First-principles data

* Rh₅Ta (P-62m, no. 189): PET-MAD-S 1.6 (machine-learned potential) frequency of the lowest Γ-point optical mode (negative values denote imaginary frequencies) 131.7 cm-1
* CuYBC (P4/nmm, no. 129): HSE06 hybrid DFT frequency of the lowest Γ-point optical mode (negative values denote imaginary frequencies) 115.9 cm-1